First-principles data

Q: What does r2SCAN+rVV10 give for Eu4AsSe3 (No. 139)?
A: The volume is 28 Å³/atom.

Task: estimate the r²SCAN result for NiLa3Sr (No. 221).
Answer: volume 37 Å³/atom

Task: estimate the r²SCAN result for VCoAs (P21/m).
Answer: volume 13 Å³/atom

Task: estimate the r²SCAN result for IrCo3U2P4 (No. 115).
Answer: volume 14 Å³/atom

Task: estimate the r2SCAN+rVV10 result for AgCeCsSe3 (No. 11).
Answer: volume 32 Å³/atom

Task: estimate the r2SCAN+U result for PuNiCs2O6 (No. 12).
Answer: volume 19 Å³/atom

Q: What does r²SCAN give for CuPd4La2P3 (No. 115)?
A: The volume is 18 Å³/atom.

Q: What does r2SCAN+rVV10 give for PuInK2Cl6 (No. 14)?
A: The volume is 31 Å³/atom.

Q: What does r²SCAN give for In2Pt4Y3 (No. 12)?
A: The volume is 22 Å³/atom.

Q: What does r²SCAN give for AuCu2Ge4 (No. 12)?
A: The volume is 17 Å³/atom.

Task: estimate the r²SCAN result for Zn2Rh5Zr (No. 139).
Answer: volume 14 Å³/atom

Task: estimate the r2SCAN+U result for Bi2CuO7S (No. 15).
Answer: volume 14 Å³/atom

Q: What does r²SCAN give for Ba2HfOS3 (Immm)?
A: The volume is 24 Å³/atom.

Task: estimate the r²SCAN result for PuAg2PmO6 (No. 148).
Answer: volume 14 Å³/atom

Task: estimate the r²SCAN result for W4Ta5 (No. 139).
Answer: volume 17 Å³/atom

Task: estimate the r²SCAN result for Au3Cu3Pd2 (No. 71).
Answer: volume 15 Å³/atom